First-principles data

formula & symmetry & case & functional & mean electron effective mass [electron masses] \\
\hline
ordered SnSe$_{0.5}$S$_{0.5}$ & No. 6 & 3/3 superlattice & r2SCAN+rVV10 & 0.23 \\
delafossite AgScO$_{2}$ & - & - & AK13 & 0.67 \\
Mg4 S2 Se1 Te1 & No. 115 & - & PBEsol & 0.24 \\
H1 K1 O3 S1 & No. 2 & - & PBEsol & 1.46 \\